{"formula": "O vacancy–F complex in the interface region of Al2O3 on the Ga-terminated (001) surface of GaAs", "case": "0.1 Å into the amorphous Al2O3 from interface 1, the upper cation-terminated (001) face of GaAs against Al2O3", "xc": "HSE06 hybrid DFT", "remark": "one site in one model; includes a wider rearrangement of the stack; a lower structure may be missing; not checked against measurements", "energy gained by binding F, relative to interstitial F 5.5 Å into a-Al2O3, for E_F at the GaAs valence-band edge [eV]": 0.81, "E_b,F (positive if bound) w.r.t. interstitial F 5.5 Å into amorphous Al2O3 at E_F = GaAs mid-gap [eV]": 0.81, "binding energy of F relative to an interstitial F 5.5 Å into the amorphous Al2O3, E_F at the conduction-band minimum of GaAs (positive = bound) [eV]": 0.99}